compound; symmetry; method; shear modulus [GPa]; Young's modulus [GPa]
B2FeMn2; P4/mbm, no. 127; DFT (r2SCAN); 164; 394
BPbSc3; Pm-3m, no. 221; DFT (r2SCAN); 72.2; 168
Zn3Al2SiO8; C2/m; DFT (r2SCAN); 96; 249
Fe3Ni4Zn; P4/mmm, no. 123; DFT (r2SCAN); 80; 210